## missing O atom with H added, near the boundary of amorphous HfO₂ on amorphous SiO₂, 0.8 Å into the a-SiO₂ from interface 1
r²SCAN results
remark: one site in one model; the passivant doesn't stay bonded at the defect; the same calculation in HSE06 missed its lab check
thermodynamic transition level ε(+3/+1) relative to the valence band maximum of amorphous HfO₂: 1.11 eV